First-principles data

indium on the hafnium site near the interface of a-HfO2 on a-InGaZn4O7, site in the amorphous HfO2 film, 2.6 Å off interface 1, CN = 7 (O) | r²SCAN (remark: one site in one model; a metastable level in HSE06; includes a wider rearrangement of the stack; the same calculation in HSE06 missed its lab check) | (0/-1) charge transition level above the a-InGaZn4O7 VBM: 0.52 eV
near-interfacial O_i defect in an a-Al2O3/a-InGaZn4O7 stack, z = 4.4 Å into a-Al2O3 (z = 0 at interface 1), nearest bonded atoms 3 Al at q = +2 and 4 Al at q = -2 | HISS (remark: one site in one model; the defect moves or rebonds away from this site; the same calculation in HSE06 missed its lab check) | (0/-2) charge transition level above the a-InGaZn4O7 VBM: 2.03 eV